DFT results

Formula & Space group & measured & Theory & Result \\
\hline
orthorhombic LiO$_{4}$PtRh & Imma & - & r²SCAN shifted to the HSE06 gap & refractive index n (λ → ∞) 2.38; optical permittivity ε$_{opt}$ 5.68; refractive index n (λ = 589 nm) 2.51; birefringence Δn at long wavelengths 0.047; refractive-index anisotropy at 589 nm 0.048; Abbe value 13 \\
rhombohedral Sb$_{2}$Se$_{2}$Te & R3m & - & r²SCAN shifted to the HSE06 gap+SOC & refractive index n (λ → ∞) 5.48; optical permittivity ε$_{opt}$ 30.0; refractive index n (λ = 589 nm) 5.19; birefringence Δn at long wavelengths 0.740; refractive-index anisotropy at 589 nm 1.434; lowest photon energy with direct absorption coefficient α$_{dir}$ ≥ 1 μm⁻¹ 0.40 eV \\
orthorhombic CsGaS$_{3}$Sr & Cmcm & - & r²SCAN+rVV10 shifted to the HSE06 gap & refractive index n (λ → ∞) 2.02; optical permittivity ε$_{opt}$ 4.08; refractive index n (λ = 589 nm) 2.10; birefringence Δn at long wavelengths 0.047; refractive-index anisotropy at 589 nm 0.063; Abbe value 17 \\
monoclinic RhS$_{3}$Sb & P2$_{1}$/m & - & r²SCAN+rVV10 shifted to the HSE06 gap & refractive index n (λ → ∞) 4.07; optical permittivity ε$_{opt}$ 16.6; refractive index n (λ = 589 nm) 4.10; birefringence Δn at long wavelengths 0.837; refractive-index anisotropy at 589 nm 0.667; lowest photon energy with direct absorption coefficient α$_{dir}$ ≥ 1 μm⁻¹ 1.08 eV \\
Cs3K(SeO3)2 & P-3m1 & - & r²SCAN shifted to the HSE06 gap & refractive index n (λ → ∞) 1.67; optical permittivity ε$_{opt}$ 2.79; refractive index n (λ = 589 nm) 1.69; birefringence Δn at long wavelengths 0.078; refractive-index anisotropy at 589 nm 0.083; Abbe value 42 \\
triclinic C$_{17}$H$_{16}$O$_{5}$ & P$\bar{1}$ & - & r²SCAN+rVV10 shifted to the HSE06 gap & refractive index n (λ → ∞) 1.94; optical permittivity ε$_{opt}$ 3.76; refractive index n (λ = 589 nm) 2.16; birefringence Δn at long wavelengths 0.748; refractive-index anisotropy at 589 nm 1.162; lowest photon energy with direct absorption coefficient α$_{dir}$ ≥ 1 μm⁻¹ 2.85 eV \\
triclinic BiNbO$_{6}$Ti & P1 & - & r²SCAN shifted to the HSE06 gap+SOC & refractive index n (λ → ∞) 2.30; optical permittivity ε$_{opt}$ 5.29; refractive index n (λ = 589 nm) 2.40; birefringence Δn at long wavelengths 0.079; refractive-index anisotropy at 589 nm 0.088; Abbe value 18 \\
monoclinic AgCuF$_{6}$Na$_{2}$ & P2$_{1}$/c & - & r²SCAN shifted to the HSE06 gap & refractive index n (λ → ∞) 2.46; optical permittivity ε$_{opt}$ 6.03; refractive index n (λ = 589 nm) 0.60; birefringence Δn at long wavelengths 0.537; refractive-index anisotropy at 589 nm 0.557; lowest photon energy with direct absorption coefficient α$_{dir}$ ≥ 1 μm⁻¹ 1.36 eV \\
monoclinic C$_{4}$H$_{3}$N$_{2}$O$_{3}$PZn & P2$_{1}$/c & - & r²SCAN+rVV10 shifted to the HSE06 gap & refractive index n (λ → ∞) 1.77; optical permittivity ε$_{opt}$ 3.13; refractive index n (λ = 589 nm) 1.81; birefringence Δn at long wavelengths 0.212; refractive-index anisotropy at 589 nm 0.238; Abbe value 29 \\
rock-salt calcium monotelluride & - & - & r²SCAN shifted to the HSE06 gap+SOC & refractive index n (λ → ∞) 2.41; optical permittivity ε$_{opt}$ 5.83; refractive index n (λ = 589 nm) 2.59; lowest photon energy with direct absorption coefficient α$_{dir}$ ≥ 1 μm⁻¹ 3.28 eV; calculated absorption onset energy minus bandgap 1.27 eV; lowest photon energy with direct absorption coefficient α$_{dir}$ ≥ 10 μm⁻¹ 3.45 eV \\
tetragonal Cs$_{3}$F$_{10}$OTe$_{2}$ & I4/mmm & - & r²SCAN shifted to the HSE06 gap & refractive index n (λ → ∞) 1.76; optical permittivity ε$_{opt}$ 3.08; refractive index n (λ = 589 nm) 2.11; birefringence Δn at long wavelengths 0.440; refractive-index anisotropy at 589 nm 1.363; lowest photon energy with direct absorption coefficient α$_{dir}$ ≥ 1 μm⁻¹ 1.22 eV \\
orthorhombic AgBi$_{2}$CuSe$_{4}$ & Pmn2$_{1}$ & - & r²SCAN shifted to the HSE06 gap+SOC & refractive index n (λ → ∞) 3.60; optical permittivity ε$_{opt}$ 13.0; refractive index n (λ = 589 nm) 3.38; birefringence Δn at long wavelengths 0.431; refractive-index anisotropy at 589 nm 0.524; lowest photon energy with direct absorption coefficient α$_{dir}$ ≥ 1 μm⁻¹ 0.97 eV \\
monoclinic BaCr$_{4}$La$_{4}$O$_{15}$Ti & C2/c & - & r²SCAN+U shifted to the HSE06 gap & refractive index n (λ → ∞) 2.23; optical permittivity ε$_{opt}$ 4.96; refractive index n (λ = 589 nm) 2.29; birefringence Δn at long wavelengths 0.029; refractive-index anisotropy at 589 nm 0.034; Abbe value 25 \\
monoclinic INaO$_{6}$Sr$_{2}$ & P2$_{1}$/c & - & r²SCAN shifted to the HSE06 gap & refractive index n (λ → ∞) 1.78; optical permittivity ε$_{opt}$ 3.18; refractive index n (λ = 589 nm) 1.80; birefringence Δn at long wavelengths 0.009; refractive-index anisotropy at 589 nm 0.010; Abbe value 50 \\
Ca2BeSi2O7 & P-421m & refractive index = 1.664 (gugiaite, at 589 nm, single value) & r²SCAN shifted to the HSE06 gap & refractive index n (λ → ∞) 1.66; optical permittivity ε$_{opt}$ 2.77; refractive index n (λ = 589 nm) 1.68; birefringence Δn at long wavelengths 0.019; refractive-index anisotropy at 589 nm 0.019; Abbe value 72 \\
K4NaCl5 & R-3m & - & r²SCAN+rVV10 shifted to the HSE06 gap & refractive index n (λ → ∞) 1.56; optical permittivity ε$_{opt}$ 2.42; refractive index n (λ = 589 nm) 1.57; birefringence Δn at long wavelengths 0.001; refractive-index anisotropy at 589 nm 0.002; Abbe value 51 \\